DFT results

amorphous InGaZnO4 of low density (5.24 g/cm³), In atom (bonded to 5 O; 3.35 Å from the defect) at interstitial H (charge -1; as H on metal; nearest metals Zn at 1.6 Å, Zn at 1.7 Å, In at 3.3 Å, Zn at 3.4 Å and Zn at 3.4 Å) | r2SCAN (remark: not checked against measurements; a learned potential made the glass; usually not the lowest form at this charge; without the cell's charged background, about 0.2 eV higher per unit of positive charge; with the core hole its sign may differ) | initial-state In 1s binding-energy shift (relative to its element's mean in the defect-free film) 0.31 eV | initial-state In 1s binding-energy shift (relative to the same atom without the defect) 0.04 eV